Formula & Symmetry & System & Theory & Formation energy per atom [eV atom⁻¹] & experimental value \\
\hline
Ta4Hf2B13 & Cmmm, #65 & ISPIN = 1 & r2SCAN meta-GGA & -0.72 & - \\
HfClF3 & I4mm & - & r2SCAN meta-GGA & -3.49 & - \\
AuBa2N & R-3m, #166 & - & r2SCAN meta-GGA & -0.68 & - \\
hexagonal vanadium diboride & - & ISPIN = 1 & r2SCAN meta-GGA & -0.77 & VB2 (P6/mmm): formation enthalpy -203.76 kJ/mol (298 K) \\
Cr4Si2N7 & P-3m1, #164 & - & r2SCAN meta-GGA & -0.92 & - \\
LiB2N2 & Immm & - & r2SCAN meta-GGA & -1.06 & - \\
Mo2NbSi6 & I4/mmm, #139 & ISPIN = 1 & r2SCAN meta-GGA & -0.45 & - \\
SnBaP & P4/nmm, #129 & - & r2SCAN+rVV10 & -0.88 & - \\